DFT results

Within LAK on r²SCAN geometries, an O atom (bonded to 2 Ga and 1 Zn; 2.96 Å from the defect) at interstitial H (charge +1; as a hydroxyl; nearest metals Zn at 2.3 Å, Ga at 2.4 Å, Zn at 2.8 Å, Zn at 2.9 Å and Zn at 3.1 Å) in underdense amorphous InGaZnO4 of density 5.53 g/cm³ (remark: such values missed their lab check; a learned potential made the glass) is found to have a ¹⁷O quadrupole coupling C_Q (eQV_zz/h) of 5.22 MHz. An O atom (bonded to 4 In; 3.90 Å from the defect) at an O vacancy holding two H (charge 0; as two H on metals; the missing O was bonded to 4 In; nearest metals In at 1.8 Å, In at 2.4 Å, In at 2.5 Å, In at 3.1 Å and In at 3.7 Å) in amorphous In2O3 was studied in HSE06 on r²SCAN geometries (remark: such values missed their lab check; a learned potential made the glass), where its ¹⁷O quadrupole coupling C_Q (eQV_zz/h) equals -2.71 MHz. Within r2SCAN meta-GGA, an O atom (bonded to 1 Ga and 2 Zn at 1.79 to 1.97 Å) in amorphous 1:3:2 indium-gallium-zinc oxide (defect-free, melt-quenched sample 7) (remark: such values missed their lab check; a learned potential made the glass) is found to have a ¹⁷O quadrupole coupling C_Q (eQV_zz/h) of 5.26 MHz and a quadrupole asymmetry parameter η of 0.24. An O atom (bonded to 2 Ga and 2 Zn; 3.50 Å from the defect) at interstitial H (charge +1; as a hydroxyl; nearest metals Ga at 2.4 Å, Ga at 2.4 Å, Zn at 2.4 Å, Ga at 2.7 Å and Zn at 2.8 Å) in amorphous In-Ga-Zn oxide (In:Ga:Zn = 1:2:1) was studied in LAK on r²SCAN geometries (remark: such values missed their lab check; a learned potential made the glass; the sign means little, as η is near 1), where its ¹⁷O quadrupole coupling C_Q (eQV_zz/h) equals -2.17 MHz. Within r2SCAN meta-GGA, an O atom (bonded to 3 Ga; 3.61 Å from the defect) at an O vacancy holding one H (charge -1; as H on metal; the missing O was bonded to 3 Ga; nearest metals Ga at 1.1 Å, Ga at 1.6 Å, Ga at 2.5 Å, Ga at 3.1 Å and Ga at 3.4 Å) in amorphous Ga2O3 (remark: such values missed their lab check; a learned potential made the glass; metals trap two of the electrons, and in HSE06 such forms are almost never as stable as charge +1) is found to have a ¹⁷O quadrupole coupling C_Q (eQV_zz/h) of 4.99 MHz and a quadrupole asymmetry parameter η of 0.59. An O atom (bonded to 3 In and 1 Zn; 2.85 Å from the defect) at an O vacancy holding one H (charge +1; as H on metal; the missing O was bonded to 2 In, 1 Ga and 1 Zn; nearest metals Zn at 1.9 Å, In at 2.2 Å, Ga at 2.4 Å, In at 2.6 Å and Zn at 3.1 Å) in amorphous In-Ga-Zn oxide (In:Ga:Zn = 2:1:2) was studied in LAK on r²SCAN geometries (remark: such values missed their lab check; a learned potential made the glass), where its ¹⁷O quadrupole coupling C_Q (eQV_zz/h) equals 2.91 MHz. Within r2SCAN meta-GGA, an O atom (bonded to 2 In and 1 Zn; 3.91 Å from the defect) at interstitial H (charge -1; as H on metal; nearest metals In at 2.0 Å, In at 2.0 Å, Zn at 2.4 Å, Zn at 2.8 Å and In at 3.6 Å) in amorphous In-Ga-Zn oxide (In:Ga:Zn = 5:1:3) (remark: such values missed their lab check; a learned potential made the glass; usually not the lowest form at this charge) is found to have a ¹⁷O quadrupole coupling C_Q (eQV_zz/h) of 3.77 MHz and a quadrupole asymmetry parameter η of 0.20. Within LAK on r²SCAN geometries, an O atom (bonded to 2 In and 2 Zn at 1.96 to 2.20 Å) in amorphous indium-zinc oxide (1:2 In:Zn) (defect-free, melt-quenched sample 2) (remark: such values missed their lab check; a learned potential made the glass) is found to have a ¹⁷O quadrupole coupling C_Q (eQV_zz/h) of 1.69 MHz.